Simulation summary

According to GGA-PBEsol, the point defect Bi_{Ti} (site 3 of 4) in Nb3Ti5CN7 [Cm] (on 1 of 10 sublattice sites) has an energy of substitution of 8.35 eV.
At the GGA-PBEsol level, α-Li2IrO3 [C2/m] shows an E_f of -1.46 eV per atom.
At the GGA-PBEsol level, Ga3Rh [P4_2/mnm] shows a D(E) averaged from about 0.4 eV below to about 0.4 eV above EF of 0.257 states/eV per atom.
According to r²SCAN, the point defect Sn_{Al} in AlNb4C2 [Cmcm] (on 1 of 4 sublattice sites) has an a-axis lattice constant of 3.305 Å, a cell length b of 10.65 Å, a cell parameter along the c axis of 11.35 Å, an average nearest-neighbor distance at the 6-coordinate dopant site of 2.743 Å and a relative change in volume per atom of 1.593 %.
At the GGA-PBEsol level, Zn4CdMgS6 [Cm] shows an average distance between Mg and its 4 nearest neighbours of 2.448 Å and an average distance between Cd and its 4 nearest neighbours of 2.520 Å.
At the SevenNet-0 (machine-learned potential) level, tetragonal perovskite HfSrO3 shows an average volume per atom of 13.9 Å3/atom.
At the HSE level, InAgSr [P-62m] shows a calculated E_gap of 0.00 eV.
At the OFR2 level, the point defect Vac_{Y}^{0} in GaY2Si2 [P4/mbm] (30 atoms/cell) shows a D(E) averaged from about 0.4 eV below to about 0.4 eV above EF of 0.391 states/eV per atom.